DFT results

crystal & symmetry & case & functional & remark & result \\
\hline
InAuAg$_{2}$ & I4/mmm, No. 139 & - & DFT (r2SCAN) & - & net moment 0.00 μB per atom \\
CuIrHf & Cmcm, No. 63 & - & DFT (r2SCAN) & - & plasma energy in r2SCAN 4.26 eV; resistivity at 300 K of a square wire 8 nm wide in r2SCAN 34.3 μΩ cm; phonon-limited resistivity at 77 K by Ziman's formula in r2SCAN 4.39 μΩ cm; Drude lifetime of the electrons at 300 K in r2SCAN 11.6 fs; rise of the phonon-limited resistivity with temperature at 300 K in r2SCAN 0.350 % per K; ratio of the highest to the lowest resistivity by direction 1.40 \\
YAlTe3 & Ama2 & - & r²SCAN+rVV10 & - & volume 36.1 Å³ per atom \\
Zn$_{2}$TeSe & R3m, No. 160 & - & strained cells' levels (r²SCAN, without spin-orbit coupling) & - & holes' deformation potential 3.3 eV \\
InSb$_{3}$Se$_{6}$ & R3m, No. 160 & - & r²SCAN+rVV10 & - & volume 26.8 Å³ per atom \\
beta-Nb$_{2}$C & - & (20-21) facet & DFT (r2SCAN) & - & work function 3.35 eV \\
ZrHf$_{4}$C$_{4}$ & I4/m, No. 87 & (001) facet & DFT (r2SCAN) & - & work function 3.52 eV \\
delafossite CuFeO2 & R-3m & - & PBEsol+U, on the structure from r²SCAN+U, of the electrons alone, at long wavelengths & - & refractive index 3.163; birefringence 0.133 \\
Al$_{5}$CuPdBa & Imm2, No. 44 & - & DFT (r2SCAN) & - & net moment 0.00 μB per atom \\
Al$_{8}$Mn$_{4}$Tb & I4/mmm, No. 139 & - & r²SCAN, for the best-conducting or the mean polarisation & above a zero of ε1 at 0.52 eV that is too damped to count & energy of the lowest plasmon for the best-conducting or the mean polarisation 17.00 eV \\
V$_{5}$SiB$_{2}$ T2 phase & - & - & r²SCAN, from the optical spectrum & - & plasma energy of the free electrons 3.04 eV \\
Si$_{2}$Se & P2$_{1}$2$_{1}$2, No. 18 & - & HSE06+D3 & - & computed least direct gap 0.77 eV; density 3.64 g/cm³; energy above competing phases 144 meV/atom \\